1. BiGaBa2Sb [Pmmn]: HSE06 bandgap calculated with spin–orbit coupling (SOC) 0.00 eV